DFT results

With r2SCAN+rVV10, we obtain for a surface Ru atom (bonded to H, 6 Al and 4 Ru, and to Si of the adsorbate; 0.1 Å above the adsorbate-free surface's top heavy atom; one of 2 alike) beside reacted trisilylamine (split into H4NSi3 (on Al and Ru) and 5 × H (on Ru)) on bare, unpassivated (110) RuAl (coverage 1.00 × 10¹⁴ cm⁻²) (remark: other products may be lower) a bond length Ru-H of 1.78 Å, a shortest bond length Ru-Al of 2.51 Å, a longest bond length Ru-Al of 2.66 Å, a shortest bond length Ru-Ru of 2.96 Å, a longest bond length Ru-Ru of 3.11 Å and a bond length Ru-Si (to the adsorbate) of 2.42 Å.

With r2SCAN+rVV10, we obtain for a surface Ru atom (bonded to H and 9 Ru; 1.2 Å below the adsorbate-free surface's top heavy atom; one of 2 alike) beside intact adsorbed HfCp(NMe2)3 on Ru(0001)-p(2×2)-O (θ = 1/4, hcp sites) (coverage 0.99 × 10¹⁴ cm⁻²) a bond length Ru-H of 1.93 Å, a shortest bond length Ru-Ru of 2.56 Å and a longest bond length Ru-Ru of 2.71 Å.